DFT results

When InMnLiI₄ in P2₁/m is calculated with r2SCAN+U+rVV10, the absolute local spin moment on Mn including SOC is 4.50 Bohr magnetons.

When Sn₃Ce in Pm3̄m is calculated with r2SCAN, the absolute local spin moment on Ce including SOC is 0.91 Bohr magnetons and the total spin moment (SOC included) is 0.99 μB per formula unit.

We ran r2SCAN on RhPt6Sb in P4/mmm and found that its absolute local spin moment on Rh including SOC is 0.92 Bohr magnetons.

We ran r2SCAN+U on Ba₂NpCmO₆ in C2/m and found that its absolute local spin moment on Np including SOC is 1.80 Bohr magnetons, its magnitude of the Cm spin magnetic moment with spin-orbit coupling is 6.12 Bohr magnetons and its total spin moment (SOC included) is 8.72 μB per formula unit.

When PaLi₂Se₃ in Immm is calculated with r2SCAN, the absolute local spin moment on Pa including SOC is 0.90 Bohr magnetons.

When GaAu₆Cr in Fmmm is calculated with r2SCAN, the absolute local spin moment on Cr including SOC is 3.64 Bohr magnetons.

When Cr₈W in I4/mmm is calculated with r2SCAN, the absolute local spin moment on W including SOC is 0.83 Bohr magnetons.

We ran r2SCAN on Cr₆V₅Ta in Cmmm and found that its absolute local spin moment on Ta including SOC is 0.18 Bohr magnetons, its absolute local spin moment on V including SOC is 1.11 Bohr magnetons and its total spin moment (SOC included) is 4.56 μB per formula unit.

When PtNi₁₂Co₃ in P4/mmm is calculated with r2SCAN, the absolute local spin moment on Co including SOC is 2.06 Bohr magnetons, the absolute local spin moment on Pt including SOC is 0.30 Bohr magnetons and the total spin moment (SOC included) is 15.02 μB per formula unit.

When NpNa₂KI₆ in R3 is calculated with r2SCAN+rVV10, the absolute local spin moment on Np including SOC is 3.73 Bohr magnetons and the total spin moment (SOC included) is 3.89 μB per formula unit.

We ran r2SCAN on CeNpPSe in R3m and found that its absolute local spin moment on Ce including SOC is 0.95 Bohr magnetons and its absolute local spin moment on Np including SOC is 3.54 Bohr magnetons.

When NpCu₂NaCl₈ in P1̄ is calculated with r2SCAN+rVV10, the absolute local spin moment on Cu including SOC is 0.36 Bohr magnetons, the absolute local spin moment on Np including SOC is 2.71 Bohr magnetons and the total spin moment (SOC included) is 1.88 μB per formula unit.

When BiFeSc2O6 in R3 is calculated with r2SCAN+U, the absolute local spin moment on Fe including SOC is 4.00 Bohr magnetons.

We ran r2SCAN+U on K2LiPuCl5 in Cmc21 and found that its absolute local spin moment on Pu including SOC is 5.27 Bohr magnetons and its total spin moment (SOC included) is 5.86 μB per formula unit.

When Ir₃MnSc₂Si₄ in P4̄m2 is calculated with r2SCAN, the absolute local spin moment on Mn including SOC is 3.16 Bohr magnetons.

We ran r2SCAN+U on WTl₂Cl₂F₄ in C2/m and found that its absolute local spin moment on W including SOC is 0.87 Bohr magnetons.